Al3RhIr2 (P4/mmm), neutral V_Ir, relative to the pure elements, supercell of 24 atoms by OFR2 => defect formation energy 1.75 eV
Ir7Mn (I4/mmm), neutral V_Mn, 32-atom host supercell, Ir-rich regime by r2SCAN+rVV10 (remark: doubtful: it includes the strain energy of another functional's geometry) => defect formation energy 1.98 eV
Al3B2As5 (Cm), neutral As vacancy (next to 1 B), 30-atom cell, from the pure elements by HSE (remark: doubtful: it includes the strain energy of another functional's geometry) => defect formation energy 3.73 eV
SnLiBr3, neutral V_Li in a sheet, relative to the pure elements, supercell of 20 atoms by GGA-PBEsol (remark: doubtful) => defect formation energy 3.16 eV
RuAgF6 (R-3), neutral Ru vacancy, 32-atom cell, from the pure elements by HSE (remark: doubtful: it includes the strain energy of another functional's geometry) => defect formation energy 11.53 eV
Pd4Pt2B (Fddd), neutral V_Pt, relative to the pure elements, supercell of 28 atoms by PET-OMat-S (machine-learned potential) => defect formation energy 1.28 eV
PdSn2 (Fm-3m), neutral Sn vacancy, 24-atom cell, Pd-rich by r²SCAN => defect formation energy 0.35 eV
NbZrGe2Sb2 (P4mm), neutral V_Zr, relative to the pure elements, supercell of 24 atoms by GGA-PBEsol => defect formation energy 3.82 eV